crystal, space group, system, functional, remark, result
ZnTe (zinc telluride), F4̄3m, "S_Te at the ISF on the (111) plane, charge state 0", r2SCAN, -, "Bader charge on S at the site closest to the fault plane -0.96 e; nearest-neighbor distance of S on the site nearest the fault plane 2.414 Å; Q_Bader(S), far from the fault -0.96 e; nearest-neighbor distance of S far from the fault 2.409 Å; relaxation volume at a bulk-like site far from the fault plane -20.4 Å^3"
a-InGaZnO (In:Ga:Zn = 3:1:2), -, "O atom (bonded to 2 In, 1 Ga and 1 Zn; 3.04 Å from the defect) at an O vacancy holding two H (charge +2; as one H on metal and a hydroxyl; the missing O was bonded to 2 In and 1 Ga; nearest metals In at 2.1 Å, In at 2.4 Å, Ga at 2.4 Å, Ga at 3.2 Å and Zn at 3.5 Å)", LAK on r2SCAN geometries, such values missed their lab check; a learned potential made the glass, C_Q(¹⁷O) -1.79 MHz
amorphous InGaZnO₄ with a low mass density of 4.75 g cm⁻³, -, "O atom (neighbours Ga at 1.82 Å (which has 3 O), Ga at 1.89 Å (4 O), In at 2.22 Å (5 O); 2.98 Å from the defect) at an O vacancy (charge +2; the missing O was bonded to 1 Ga and 2 Zn; nearest metals Ga at 2.5 Å, Zn at 2.8 Å, Zn at 2.9 Å, In at 3.0 Å and Ga at 3.7 Å)", HSE06 ΔSCF on r2SCAN geometries, "not checked against measurements; a learned potential made the glass; without the cell's charged background, about 0.2 eV higher per unit of positive charge", O 1s XPS binding energy shift vs. the mean over O atoms in the defect-free film 1.13 eV
CNH₂ on the Ru/Si-terminated CsCl-type RuSi(110) surface, -, -, optB88-vdW//rev-vdW-DF2, the same calculation in rev-vdW-DF2 missed its lab check, "formation energy E_f with respect to gaseous CH₄, NH₃ and H₂ 1.54 eV"